Calculated properties

At the r2SCAN level, a Si dangling bond (backed by three Si) near the interface of HfSiO4 on Si(001) (0.6 Å into the Si from interface 1, the upper (001) face of Si against HfSiO4, total charge 0, reaction: Si• + H2O → Si-OH + H) (remark: one path at one site in one model; the released atom ends up bonded, not free; an end point may not be fully relaxed; the path dips below its start; the reactants have a lower arrangement; not checked against measurements) shows an initial-state energy relative to the isolated neutral dangling bond and gas-phase H$_{2}$O of -0.14 eV.

At the RPBE level, a Ga dangling bond (two As and one O neighbours) near the interface of Al$_{2}$O$_{3}$ on Ga-terminated GaAs(001) (0.8 Å into the GaAs from interface 1, the upper cation-terminated (001) face of GaAs against Al2O3, total charge 0, reaction: Ga• + H2O → Ga-OH + H) (remark: one path at one site in one model; the released atom ends up bonded, not free; an end point may not be fully relaxed; the path dips below its start; not checked against measurements) shows an initial-state energy relative to the isolated neutral dangling bond and gas-phase H$_{2}$O of 0.71 eV.

At the HISS level, a Si DB with three O nearest neighbours near the Si(001)/SiO$_{2}$ interface (model #2) (2.6 Å into the amorphous SiO2 from interface 1, total charge 0, reaction: Si• + H2O → Si-OH + H) (remark: one path at one site in one model; not checked against measurements) shows an initial-state energy relative to the isolated neutral dangling bond and gas-phase H$_{2}$O of -0.14 eV, an energy of the transition state with respect to the neutral dangling bond plus free H$_{2}$O of 0.96 eV and a final-state energy, E$_{FS}$, with the bare neutral dangling bond and H$_{2}$O in the gas phase as the energy zero of -0.63 eV.

According to HSE06, a Ga DB backed by three N atoms near the interface of SiO$_{2}$ with the polar faces of Al$_{0.25}$Ga$_{0.75}$N (0.6 Å into the Al0.25Ga0.75N from interface 1, the metal face, (0001), of Al0.25Ga0.75N against SiO2, total charge 0, reaction: Ga• + H2O → Ga-OH + H) (remark: one path at one site in one model; the released atom ends up bonded, not free; an end point may not be fully relaxed; may include a change elsewhere in the stack; the reactants have a lower arrangement; not checked against measurements) has an initial-state energy relative to the isolated neutral dangling bond and gas-phase H$_{2}$O of -1.32 eV.